Computed values

underdense amorphous InGaZnO4 of density 5.53 g/cm³, O atom (bonded to 1 In and 2 Ga; 2.93 Å from the defect) at an O vacancy holding two H (charge 0; as two H on metals; the missing O was bonded to 2 In and 1 Zn; nearest metals In at 2.0 Å, Zn at 2.1 Å, In at 2.1 Å, Zn at 3.6 Å and Zn at 3.6 Å) by HSE06 on r2SCAN geometries (remark: such values missed their lab check; a learned potential made the glass) → ¹⁷O QCC (C_Q) 5.85 MHz